Simulation summary

When TiPN3 (C2/c) is calculated with r²SCAN, the total magnetic moment per atom is 0.00 μ_B/atom.

When rhombohedral Al2BiLaO6 (R3) is calculated with r²SCAN, the total magnetic moment per atom is 0.00 μ_B/atom.